First-principles data

* (112̄0)-oriented Br₆GeTlY surface (space group P312), 7.2 Å slab: DFT-r2SCAN CBM depth below vacuum 3.22 eV
* As₄SSc₅ (space group I4/m): r2SCAN+SOC (remark: doubtful: it includes the strain energy of another functional's geometry) ΔHf -1.75 eV per atom
* Cd₄Hg₂SSeTe₄ (space group C222): SG4 ΘD (elastic) 153.8 K
* As₄CaIn₂Sr₂ (space group C2/m): DFT-r2SCAN ΔHf -1.01 eV per atom
* (100)-oriented AlRh₃ surface (space group I4/mmm), 3.8 Å slab: DFT-HSE06 electronic DOS in a window of about ±0.2 eV centered on the Fermi energy 0.918 states/eV per atom
* Al₅CoIr₄ (space group P4/mmm): DFT-r2SCAN minimum optical phonon frequency ω_min at the Γ point (imaginary modes negative) 67.85 cm^-1
* (100)-oriented AsCrTe surface (space group Pca2₁), 9.4 Å slab: DFT (LDA) net magnetization 1.00 μ_B/atom
* BaRh2In (space group R-3m): DFT-r2SCAN lattice parameter a 4.646 Å, unit cell dimension c 16.61 Å, density 7.348 g/cm³, mean nearest-neighbour distance 2.757 Å, shortest interatomic distance 2.690 Å
* Ti3Se3S2Te (space group Cm): PET-OMat-S (machine-learned potential) (remark: doubtful: it includes the strain energy of another functional's geometry) ΔHf -1.10 eV per atom
* CeCr2CSi2 (space group P4/mmm): DFT-HSE06 electronic DOS in a window of about ±0.4 eV centered on the Fermi energy 0.525 states/eV per atom
* (100)-oriented Pt₇Si₂Zn surface (space group I4/mmm), 7.9 Å slab: DFT-HSE06 (remark: doubtful: it includes the strain energy of another functional's geometry) surface energy γ 1.86 J m⁻²
* Cu₃InO₂ (space group Pccm), neutral O vacancy defect, 24-atom simulation cell, with respect to the elemental phases: SOGGA11 (remark: doubtful: it includes the strain energy of another functional's geometry) E_form 1.34 eV
* Ba₄BiI₅ (space group Immm), neutral Ba vacancy defect (7-fold site), 30-atom simulation cell, with respect to the elemental phases: SevenNet-0+D3(BJ) (machine-learned potential) E_form 3.04 eV
* Ga₂SSe (space group Imm2), ultrathin sheet, 2L: DFT-r2SCAN valence band maximum below the vacuum level 5.91 eV
* Ge₄IrPt₃ (space group Pm), neutral Ir-on-Pt antisite (site 2 of 3), cell size N_atoms = 32: DFT-PBEsol electronic DOS in a window of about ±0.4 eV centered on the Fermi energy 0.258 states/eV per atom
* HSe₂Y, neutral Se vacancy defect (4-fold site) in a sheet, cell size N_atoms = 32: HSEsol valence band maximum below the vacuum level 4.78 eV